## orthorhombic Nb-W-Mo compound Nb2W2Mo (Fmm2)
HSE06 hybrid DFT results
remark: doubtful: it includes the strain energy of another functional's geometry
energy of formation: -0.04 eV/atom

## monoclinic Co-Ni compound CoNi(001) surface (C2/m), 7.5 Å thick
DFT (PBEsol) results
work function: 5.05 eV